DFT results

ZnMgO2 (space group P-4m2, No. 115)
functional: MACE-MPA-0 (machine-learned potential)
mean atomic volume: 12 A^3/atom

HgMgS2 (space group R3m, No. 160), neutral vacant mercury site (Va_Hg), 28-atom supercell
functional: DFT-PBE
average outward relaxation of the first-neighbor shell around the defect: -0.106 Å
greatest distance moved by any host atom: 0.204 Å